Calculated properties

| Compound | System | Functional | Remark | Result |
|---|---|---|---|---|
| substrate-free HfO2 film 7 cation layers thick, cut parallel to the (101) plane of the non-polar Pbcn crystal | indexed with a = 4.9 Å, b = 5.7 Å, c = 5.2 Å, no adsorbates | one-shot HSE06 on r2SCAN+rVV10 orbitals and geometries | not checked against measurements; the k-mesh can miss a band edge | electron affinity from the bulk band edge for the surface with the higher vacuum level 1.28 eV; depth of the bulk conduction band minimum below vacuum on the lower-vacuum-level side 0.97 eV |
| m-ZrO2 (100) slab in vacuum (P21/c, 6 cation layers) | 1 HF adsorbed on each surface per 28 Å² cell | one-shot HSE06 on r2SCAN+rVV10 orbitals and geometries | not checked against measurements; sensitive to the arrangement of H; the k-mesh can miss a band edge | depth of the bulk conduction band minimum below the mean vacuum level of the two faces 3.65 eV |